Simulation summary

According to r²SCAN, ordered In0.5Al0.5Cl2(001) surface [I41/a] has a surface energy per unit area of 0.1 J/m^2.

According to r²SCAN, Al3Be3Dy4As9(20-21) surface [P-3m1] (remark: may be polar) has a surface energy per unit area of 0.7 J/m^2.

At the r²SCAN level, Sn2InCuCo2Ta2Ti(010) surface [Imm2] (spin-paired calculation) shows a surface energy per unit area of 2.1 J/m^2.

At the r²SCAN level, Nb2Ta15Ti2Bi5O54(201) surface [P1] (remark: perhaps lowered by a distortion) shows a surface energy per unit area of 0.9 J/m^2.

According to r²SCAN+rVV10, orthorhombic PbCsBr3(111) surface [Pnma] has a surface energy per unit area of 0.3 J/m^2.

At the r²SCAN level, ordered Hg2TiTe1.5S0.5(0001) surface [P-3m1] shows a surface energy per unit area of 0.1 J/m^2.

At the r²SCAN+U level, Ni11Zn2O13(011) surface [Immm] shows a surface energy per unit area of 1.3 J/m^2.

At the r²SCAN level, Ac3BC2N(130) surface [Cmcm] shows a surface energy per unit area of 0.8 J/m^2.

According to r²SCAN, the (-111) surface of Ba15GdMnSc15O40 [P1] has a surface energy per unit area of 1.0 J/m^2.

According to r²SCAN+rVV10, Ga3Mo3Ge2As(131) surface [C2] has a surface energy per unit area of 1.9 J/m^2.

According to r²SCAN, the (10-1) surface of Ta4BeSi3As4 [Pm] has a surface energy per unit area of 1.5 J/m^2.

At the r²SCAN+rVV10 level, TaRbN2(001) surface [P4/nmm] shows a surface energy per unit area of 0.3 J/m^2.